{"compound": "Ba2MgAu3Zn4", "space_group": "P-4m2, No. 115", "method": "PBEsol", "average DOS within approximately ±0.4 eV of the Fermi level [states/eV per atom]": 0.537}
{"compound": "AlB2", "space_group": "P6/mmm", "system": "Au substituting for Al, 12.5% Au", "method": "LAK", "average DOS within approximately ±0.4 eV of the Fermi level [states/eV per atom]": 0.141}
{"compound": "BaMgS2", "system": "(001) film, about 9 Å thick (on the ordered crystal's own axes), with Pb for the outermost Ba", "method": "TASK", "EA [eV]": 2.87}
{"compound": "rhombohedral perovskite lanthanum gallate", "method": "LDA", "CBM effective mass [m_0]": 0.49}
{"compound": "Pd3S", "space_group": "Cmcm, No. 63", "system": "Ag-on-Pd substitution (Ag_Pd) (9-fold site), 1 out of 24", "method": "r2SCAN", "lattice parameter along the a axis [Å]": 7.425, "length of lattice vector b [Å]": 5.375, "lattice parameter c [Å]": 6.349, "mean dopant-site bond length (CN = 2) [Å]": 2.530, "ΔV_atom/V_atom [%]": 0.372}
{"compound": "CoNiCu", "space_group": "P4mm, No. 99", "system": "(110) surface plane, 6.9 Å thick film", "method": "r2SCAN", "computed Eg [eV]": 0.00}
{"compound": "SiBiTe3", "space_group": "P-31m, No. 162", "method": "SevenNet-0+D3(BJ) (machine-learned potential)", "lowest zone-centre optic mode frequency (negative when imaginary) [cm^-1]": 26.91}
{"compound": "Sr2Ag5Zn5", "space_group": "Pmmm, No. 47", "system": "Ca-on-Sr substitution (Ca_Sr) (next to 10 Ag and 8 Zn), 1 out of 4", "method": "HSE06", "average DOS within approximately ±0.4 eV of the Fermi level [states/eV per atom]": 0.386}